{"compound": "rutile TiO2", "space_group": "#136", "system": "H_i–H_i center, charge +2, C1 symmetry, local vibrational mode: the highest of 4, mainly a stretch of O-H", "method": "r2SCAN", "remark": "the perfect host has unstable modes in r2SCAN", "fractional contribution to the mode's kinetic energy from the defect's other hydrogen atom": 0.94, "modal KE fraction (O neighbour, 0.98 Å from defect H)": 0.06, "vibration angle from the c-axis for the other defect H atom [degrees]": 87}